First-principles data

Within MACE-MPA-0+D3(BJ) (machine-learned potential), BaSr2La3N3O3 in Cm is found to have a bulk modulus B of 96 GPa.